DFT results

compound & system & theory & remark & C_Q (e²qQ/h) of ²H [MHz] & asymmetry ηQ of the quadrupole coupling tensor \\
\hline
a-InGaZnO4 obtained at a quenching rate of 270 K ps⁻¹ & H atom (of a hydroxyl; nearest O at 0.975 and 2.48 Å; its O has Ga at 1.93 Å (which has 4 O), In at 2.35 Å (6 O)) at interstitial H (charge +1; as a hydroxyl; nearest metals Ga at 2.4 Å, In at 2.6 Å, In at 2.8 Å, Zn at 2.9 Å and Ga at 3.1 Å) & r2SCAN & such values missed their lab check, which had only other elements; a learned potential made the glass & 0.274 & 0.02 \\